Calculated properties

[optB88-vdW//rev-vdW-DF2] reaction Mo((CH3)3CN)* → Mo(CH3C(CH2)(CH3)N)* + H* on Mo(111) (remark: the same calculation in rev-vdW-DF2 missed its lab check): activation barrier from the adsorbed reactant = 0.88 eV
[r2SCAN+rVV10//rev-vdW-DF2] cleavage of fluorine from surface-bound SiClF2, with SiClF and F both staying adsorbed, on NiSi2(111) terminated by silicon (remark: the same calculation in rev-vdW-DF2 missed its lab check): activation barrier from the adsorbed reactant = 1.10 eV
[RPBE//rev-vdW-DF2] C2H2* → CHC* + H* on Al-terminated θ-CuAl2(001) with 13.7 O/nm² preadsorbed, 1.46 nm² cell (remark: the surface itself rearranges; the layer rearranges into a lower form than its reference; an adsorbed state may be short-lived; the layer has a lower arrangement that the search missed; counts from the reactant's rearranged layer; may include a further rebuilding of the surface): activation barrier from the adsorbed reactant = 2.25 eV
[r2SCAN+rVV10//rev-vdW-DF2] the reaction Si2H6* → 2 SiH3* on Mo/Si-terminated tetragonal MoSi2(110) (remark: the same calculation in rev-vdW-DF2 missed its lab check; an adsorbate has partly split; it probably has a faster way to split): activation barrier from the adsorbed reactant = 0.46 eV
[r2SCAN+rVV10//rev-vdW-DF2] reaction Si(CH3)3(N(C(CH3)(NCH3))(CH3))* → Me-amd* + Si(CH3)3* on Ir(111), Me-amd: N,N'-dimethylacetamidinate (remark: the same calculation in rev-vdW-DF2 missed its lab check): activation barrier from the adsorbed reactant = 0.92 eV, energy of the transition state relative to the gas-phase reactant = -1.53 eV
[rev-vdW-DF2] SiIOC(CH3)(CHC(CH3)(O))* → SiOC(CH3)(CHC(CH3)(O))* + I* on the Si-terminated PtSi(011) surface (b < a < c) (remark: this method missed its lab check): activation barrier from the adsorbed reactant = 0.30 eV
[optB88-vdW//rev-vdW-DF2] H2(ads) → 2 H(ads) on mixed-terminated (Al/Co) CoAl(110) (remark: the same calculation in rev-vdW-DF2 missed its lab check; it probably has a faster way to split; the saddle is mainly another motion than the bond's breaking): activation barrier from the adsorbed reactant = 0.08 eV, energy of the transition state relative to the gas-phase reactant = 0.03 eV
[r2SCAN+rVV10//rev-vdW-DF2] isomerization of adsorbed cyclo[CH2CHCHCHCHCH] to adsorbed open-chain CH2CHCHCHCHCH on the (111) surface of copper (remark: the same calculation in rev-vdW-DF2 missed its lab check): activation barrier from the adsorbed reactant = 1.68 eV
[RPBE//rev-vdW-DF2] reaction Ru(C6H6)(chd)* → Ru(C6H6)* + chd* on Ru(0001) precovered with 7.5 O per nm², 1.59 nm² cell, chd: 1,3-cyclohexadiene (remark: the reactant is unbound in this method, so this means little): activation barrier from the adsorbed reactant = 3.74 eV
[rev-vdW-DF2] SiF2I2* → SiF2I* + I* on Co/Si-terminated CoSi(100) (remark: this method missed its lab check): activation barrier from the adsorbed reactant = 0.09 eV, energy of the transition state relative to the gas-phase reactant = -1.17 eV
[rev-vdW-DF2] reaction Al(CH3CH(CH2)CH3)2(iPr-amd)* → Al(CH3CH(CH2)CH3)(iPr-amd)* + CH3CH(CH2)CH3* on Al/Ni-terminated NiAl(110), iPr-amd: N,N'-diisopropylacetamidinate (remark: this method missed its lab check): activation barrier from the adsorbed reactant = 0.97 eV, energy of the transition state relative to the gas-phase reactant = -0.14 eV
[RPBE//rev-vdW-DF2] C2H5* dissociation into CH3* + CH2* on the nitrogen-terminated (10-11) surface of ε-TaN: activation barrier from the adsorbed reactant = 1.28 eV
[RPBE//rev-vdW-DF2] the reaction CCN* → C2* + N* on Al/Ir-terminated IrAl(110): activation barrier from the adsorbed reactant = 2.42 eV
[rev-vdW-DF2] H2O_ad → OH_ad + H_ad on RhSi(011) (MnP-type, Si-terminated, axes b < a < c) (remark: this method missed its lab check): activation barrier from the adsorbed reactant = 0.30 eV, energy of the transition state relative to the gas-phase reactant = -0.36 eV
[optB88-vdW//rev-vdW-DF2] the reaction SiCl3CH3* → CH3* + SiCl3* on Si-terminated C54-TiSi2(111) (remark: the same calculation in rev-vdW-DF2 missed its lab check): activation barrier from the adsorbed reactant = 2.26 eV, energy of the transition state relative to the gas-phase reactant = 1.75 eV
[optB88-vdW//rev-vdW-DF2] reaction Al(dmap)* → Al* + dmap* on Ni(111), dmap: 1-dimethylamino-2-propoxide (remark: the same calculation in rev-vdW-DF2 missed its lab check; DFT didn't follow the whole path): activation barrier from the adsorbed reactant = 1.76 eV